## TlAgCa2Br6 (space group R3)
r2SCAN+rVV10 shifted to the HSE06 gap results
static index of refraction (electronic only): 1.91
electronic part of the relative permittivity (εel): 3.64
refractive index n (λ = 589 nm): 1.96
long-wavelength birefringence: 0.028
refractive-index anisotropy at 589 nm: 0.031
Abbe coefficient: 25

## tetragonal Bi10Ba11 (space group #139)
r2SCAN+rVV10 results
5d-projected local density of states at the Fermi level per eV per barium atom: 0.093
6s-projected local density of states at the Fermi level per eV per bismuth atom: 0.012
6p-projected local density of states at the Fermi level per eV per bismuth atom: 0.28

## trigonal ZrPaI6 (space group #162)
r2SCAN+rVV10 results
electron eff. mass (ab plane): 3.0 m_e
electron m* (∥ c): 3.4 m_e

## orthorhombic C16H12N2O8Zn (space group #43)
r2SCAN+rVV10 results
n(C 2p) per atom summed over filled states: 2.6
occupied C 2p band center relative to the valence band maximum: -5.10 eV
n(O 2p) per atom summed over filled states: 4.8
occupied O 2p band center relative to the valence band maximum: -2.53 eV

## trigonal TiNpCdO6 (space group #163)
r2SCAN meta-GGA results
conduction-band density-of-states effective mass: 1.8 m_e
CB effective density of states at 300 K: 6e+19 cm⁻³
spacing of the two lowest conduction bands in the spin channel of the CBM: 0.09 eV
E_CBM(opposite spin) − E_CBM: 0.13 eV
hole effective mass mp*: 30 m_e
effective hole mass for density of states calculations: 18 m_e

## NdZnB5O10 (space group P21/c)
r2SCAN meta-GGA results
b-axis hole mass mh,b: 5.7 m_e
hole effective mass at 5° from the normal to the bc plane: 12 m_e
mh* (5° from c): 23 m_e

## SrPuO4 (space group C2/m)
r2SCAN+U results
spin splitting between the valence band edges: 0.73 eV
energy separation between the spin-up and spin-down conduction band minima: 0.94 eV

## orthorhombic TiCeAsO2 (space group #63)
HSE06 hybrid DFT results
computed bandgap energy: 0.00 eV